Calculated properties

DD-r2SCAN + one-dimensional multiphonon theory with HSE06 coupling gives Hg on Hf's site in monoclinic HfO2 in P21/c (net spin 1 μB at charge -3 and 0 μB at charge -4, in a metastable form at charge -3) (remark: one charge is never the lowest (negative U); it has rearranged away from the named sites; the repulsion is overstated; such values missed their lab check badly, and real capture can be far faster) an electron trapping cross-section at room temperature, direct multiphonon mechanism, trap charge -3 before capture of 1.3e-21 cm². HISS + one-dimensional multiphonon theory with HSE06 coupling predicts that a substitutional gold atom paired with a fluorine interstitial in diamond cubic Si (net spin 0 μB at charge +2 and 1 μB at charge +1) (remark: it has rearranged away from the named sites; such values missed their lab check badly, and real capture can be far faster) has a direct multiphonon hole capture cross-section at room temperature, charge state +1 of 1.8e-16 cm². DD-r2SCAN + one-dimensional multiphonon theory with HSE06 coupling gives chromium replacing silicon in beta-Si3N4 in P6_3/m (net spin 1 μB at charge +1 and 2 μB at charge 0) (remark: from an extrapolated curve; such values missed their lab check badly, and real capture can be far faster) a direct multiphonon hole capture cross-section at room temperature, charge state 0 of 3.7e-17 cm². HSE06 + one-dimensional multiphonon theory predicts that yttrium replacing aluminum in corundum (Al2O3) (net spin 1 μB at charge +1 and 0 μB at charge 0) (remark: from an extrapolated curve; such values missed their lab check badly, and real capture can be far faster) has a direct multiphonon hole capture cross-section at room temperature, charge state 0 of 2.7e-18 cm², a direct multiphonon hole capture cross-section at 150 K, charge state 0 of 1.3e-18 cm², a direct multiphonon hole capture cross-section at 450 K, charge state 0 of 5.8e-18 cm², a direct multiphonon hole capture coefficient at room temperature for the defect in charge state 0 of 2.2e-11 cm³/s and an Ea(σp) near 300 K, q = 0 before capture of 0.05 eV. DD-r2SCAN + one-dimensional multiphonon theory with HSE06 coupling gives magnesium replacing silicon in 4H-SiC (on the quasi-cubic site of Si, net spin 1 μB at charge -1 and 0 μB at charge -2) (remark: from an extrapolated curve; other routes probably dominate; such values missed their lab check badly, and real capture can be far faster) a direct multiphonon hole capture cross-section at room temperature, charge state -2 of 8.7e-17 cm². HISS + one-dimensional multiphonon theory with HSE06 coupling predicts that Te on O's site in monoclinic ZrO2 in P21/c (on the O site with 4 Zr neighbours at a mean 2.21 Å, net spin 1 μB at charge +5 and 0 μB at charge +4, in a metastable form at charge +5) (remark: it has rearranged away from the named sites; one charge is never the lowest (negative U); an unsure charge correction; the host also self-traps holes; the repulsion is overstated; such values missed their lab check badly, and real capture can be far faster) has a direct multiphonon hole capture cross-section at room temperature, charge state +4 of 2.6e-23 cm². HSE06 + one-dimensional multiphonon theory gives zinc replacing aluminum in w-AlN (net spin 2 μB at charge +1 and 1 μB at charge 0) (remark: such values missed their lab check badly, and real capture can be far faster) a direct multiphonon hole capture cross-section at room temperature, charge state 0 of 3.8e-17 cm², a direct multiphonon hole capture cross-section at 150 K, charge state 0 of 4.1e-17 cm², a direct multiphonon hole capture cross-section at 450 K, charge state 0 of 4.2e-17 cm², a direct multiphonon hole capture coefficient at room temperature for the defect in charge state 0 of 3.5e-10 cm³/s and an Ea(σp) near 300 K, q = 0 before capture of 0.00 eV. HSE06 + one-dimensional multiphonon theory gives cadmium replacing silicon in α-quartz SiO2 (net spin 0 μB at charge 0 and 1 μB at charge -1) (remark: it has rearranged away from the named sites; a lower electronic state was found; the carrier changes its orbital on the way; one vibration describes it poorly; near or past the s-wave limit, so it only shows fast capture; such values missed their lab check badly, and real capture can be far faster) a direct multiphonon hole capture cross-section at room temperature, charge state -1 of 1.5e-11 cm², a direct multiphonon hole capture cross-section at 150 K, charge state -1 of 3.2e-11 cm², a direct multiphonon hole capture cross-section at 450 K, charge state -1 of 9.6e-12 cm², a direct multiphonon hole capture coefficient at room temperature for the defect in charge state -1 of 8.6e-05 cm³/s and an Ea(σp) near 300 K, q = -1 before capture of -0.03 eV. HSE06 + one-dimensional multiphonon theory predicts that Pd on Si's site in zinc-blende SiGe in F-43m (an ordered alloy, net spin 1 μB at charge -1 and 0 μB at charge -2) (remark: the spin is unsure; such values missed their lab check badly, and real capture can be far faster) has an electron trapping cross-section at room temperature, direct multiphonon mechanism, trap charge -1 before capture of 1.5e-17 cm², an electron trapping cross-section at 150 K, direct multiphonon mechanism, trap charge -1 before capture of 5.1e-18 cm², an electron trapping cross-section at 450 K, direct multiphonon mechanism, trap charge -1 before capture of 2.1e-17 cm², a Cn (300 K, direct multiphonon capture, defect charge q = -1 before capture) of 3.1e-10 cm³/s and a thermal activation energy of σn near 300 K, electron capture at q = -1 of 0.03 eV. HISS + one-dimensional multiphonon theory with HSE06 coupling gives a gallium–nitrogen divacancy in wurtzite GaN (net spin 1 μB at charge -1 and 0 μB at charge -2) (remark: such values missed their lab check badly, and real capture can be far faster) an electron trapping cross-section at room temperature, direct multiphonon mechanism, trap charge -1 before capture of 2e-21 cm². HISS + one-dimensional multiphonon theory with HSE06 coupling predicts that an indium vacancy defect in zinc blende InP in F-43m (net spin 1 μB at charge -2 and 0 μB at charge -3) (remark: such values missed their lab check badly, and real capture can be far faster) has an electron trapping cross-section at room temperature, direct multiphonon mechanism, trap charge -2 before capture of 1.4e-17 cm². DD-r2SCAN + one-dimensional multiphonon theory with HSE06 coupling gives Cu on C's site in C in Fd-3m (net spin 2 μB at charge +1 and 3 μB at charge 0) (remark: the spin is unsure; from an extrapolated curve; other routes probably dominate; such values missed their lab check badly, and real capture can be far faster) a direct multiphonon hole capture cross-section at room temperature, charge state 0 of 5.2e-21 cm².